Simulation summary

Au3CuSn4 (C2/m) by PBE+D3 → electronic DOS in a window of about ±0.2 eV centered on the Fermi energy 0.321 states/eV per atom
PdNiGe2 (Pmn2_1) by DFT (LDA) → electronic DOS in a window of about ±0.2 eV centered on the Fermi energy 0.332 states/eV per atom
RhTe2 (100) surface (Pnnm), 10.8 Å slab by revPBE → electronic DOS in a window of about ±0.2 eV centered on the Fermi energy 0.807 states/eV per atom
HfSeTe (P3m1) by DFT (LDA) → electronic DOS in a window of about ±0.2 eV centered on the Fermi energy 0.264 states/eV per atom, average band velocity magnitude at E_F 4.659 10⁵ m/s
FeB (Pnma), (001) surface, 5.9 Å film by DFT-PBEsol → electronic DOS in a window of about ±0.2 eV centered on the Fermi energy 0.607 states/eV per atom, spin polarization around the Fermi energy -52.42 %, maximum site-projected spin moment 1.897 Bohr magnetons
delta-Pd2Al3 (0001) surface, 5.2 Å slab by DFT-PBE → electronic DOS in a window of about ±0.2 eV centered on the Fermi energy 0.366 states/eV per atom
TiNb2CN2 (010) surface (Imm2), 4.3 Å slab by optB88-vdW → electronic DOS in a window of about ±0.2 eV centered on the Fermi energy 0.606 states/eV per atom
NaLiGaH2, film, in (110) orientation,, approximately 8 Å thick, indexed in the ordered unit cell, with Ag on the outermost Na sites by DFT-PBE → electronic DOS in a window of about ±0.2 eV centered on the Fermi energy 0.081 states/eV per atom
Si2CGe (11-20) surface (P3m1), 5.2 Å slab by DFT-PBEsol → electronic DOS in a window of about ±0.2 eV centered on the Fermi energy 0.212 states/eV per atom
WMoGe2Si2 (110) surface (C2/m), 9.1 Å slab by DFT-PBE → electronic DOS in a window of about ±0.2 eV centered on the Fermi energy 0.509 states/eV per atom
TiTaSi4 (110) surface (F222), 6.2 Å slab by DFT-r2SCAN → electronic DOS in a window of about ±0.2 eV centered on the Fermi energy 0.596 states/eV per atom
epsilon-Cu3Sn (Pmmn), (100) surface, 8.5 Å film by DFT-PBE → electronic DOS in a window of about ±0.2 eV centered on the Fermi energy 0.315 states/eV per atom
NbO (110) surface (Pm-3m), 4.0 Å slab by DFT-r2SCAN → electronic DOS in a window of about ±0.2 eV centered on the Fermi energy 0.775 states/eV per atom
MoSiC2 (P6_3mc) by DFT (LDA) → electronic DOS in a window of about ±0.2 eV centered on the Fermi energy 0.356 states/eV per atom
MoSi2-type Ti2Pd (I4/mmm) by DFT-PBE → electronic DOS in a window of about ±0.2 eV centered on the Fermi energy 0.660 states/eV per atom, average band velocity magnitude at E_F 4.037 10⁵ m/s
karelianite (V2O3), (0001) surface, 9.5 Å slab by DFT-PBEsol → electronic DOS in a window of about ±0.2 eV centered on the Fermi energy 0.627 states/eV per atom, spin polarization around the Fermi energy 21.48 %
Ta2W2CN3 (100) surface (Imm2), 4.4 Å slab by DFT-PBEsol → electronic DOS in a window of about ±0.2 eV centered on the Fermi energy 0.729 states/eV per atom
Sn3CGe2 (P3m1) by DFT-PBEsol (remark: doubtful) → electronic DOS in a window of about ±0.2 eV centered on the Fermi energy 0.120 states/eV per atom
GeSiC (P3m1) by DFT-PBEsol → electronic DOS in a window of about ±0.2 eV centered on the Fermi energy 0.210 states/eV per atom
Pt2SiGe (010) surface (Pmc2_1), 6.1 Å slab by DFT-PBE → electronic DOS in a window of about ±0.2 eV centered on the Fermi energy 0.572 states/eV per atom
hexagonal TiB2 (11-20) surface, 7.5 Å slab by DFT-PBEsol → electronic DOS in a window of about ±0.2 eV centered on the Fermi energy 0.446 states/eV per atom
MnFe2Co (Cmmm) by DFT-PBEsol → electronic DOS in a window of about ±0.2 eV centered on the Fermi energy 1.333 states/eV per atom, average band velocity magnitude at E_F 2.444 10⁵ m/s, spin polarization around the Fermi energy 3.42 %, maximum site-projected spin moment 2.282 Bohr magnetons
ruthenarsenite (RuAs), (001) surface, 6.3 Å slab by DFT-PBEsol → electronic DOS in a window of about ±0.2 eV centered on the Fermi energy 0.734 states/eV per atom
TiVO4 (010) surface (Cmmm), 13.2 Å slab by vdW-DF2 → electronic DOS in a window of about ±0.2 eV centered on the Fermi energy 0.358 states/eV per atom, spin polarization around the Fermi energy 100 %, maximum site-projected spin moment 1.084 Bohr magnetons
RbSn3 (P6_3/mmc) by vdW-DF-cx (remark: doubtful) → electronic DOS in a window of about ±0.2 eV centered on the Fermi energy 0.479 states/eV per atom
FeCo2Si (110) surface (Fm-3m), 3.9 Å slab by DFT-PBEsol → electronic DOS in a window of about ±0.2 eV centered on the Fermi energy 0.813 states/eV per atom, spin polarization around the Fermi energy -27.63 %, maximum site-projected spin moment 2.846 Bohr magnetons
Mg3ZnIn2 (P-62m), (010) surface, 19.9 Å film by DFT-r2SCAN → electronic DOS in a window of about ±0.2 eV centered on the Fermi energy 0.339 states/eV per atom
NiSbS (001) surface (P2_13), 6.0 Å slab by DFT-r2SCAN → electronic DOS in a window of about ±0.2 eV centered on the Fermi energy 0.669 states/eV per atom
Ni3In2Sb2 (010) surface (Cm), 8.1 Å slab by DFT-PBE → electronic DOS in a window of about ±0.2 eV centered on the Fermi energy 0.561 states/eV per atom
tetragonal rutile VO2 (001) surface, 5.6 Å slab by DFT-PBEsol → electronic DOS in a window of about ±0.2 eV centered on the Fermi energy 0.488 states/eV per atom, spin polarization around the Fermi energy 93.02 %, maximum site-projected spin moment 1.095 Bohr magnetons
CuRu3 (Pm-3m) by DFT-r2SCAN → electronic DOS in a window of about ±0.2 eV centered on the Fermi energy 0.887 states/eV per atom, average band velocity magnitude at E_F 4.666 10⁵ m/s, spin polarization around the Fermi energy 3.00 %, maximum site-projected spin moment 0.957 Bohr magnetons
AuPdSn2 (11-20) surface (P-3m1), 6.3 Å slab by DFT-PBE → electronic DOS in a window of about ±0.2 eV centered on the Fermi energy 0.510 states/eV per atom